Simulation summary

compound, case, functional, remark, isotropic ²⁵Mg hyperfine coupling a [MHz], axial ²⁵Mg hyperfine coupling b (A∥ = a + 2b) [MHz]
MgO, "Mg monovacancy adjacent to a Ti-for-Mg substitution, charge +2, spin 1, about C2v symmetry, nucleus: Mg with 6 O at 2.00 to 2.24 Å, 2.24 Å from the atom with the most spin, mean of 2 alike", r2SCAN on HSE06 geometries, "HSE06, which gave the structure, may spread the hole too far; the isotropic part lacks core polarization", 2.20, -0.30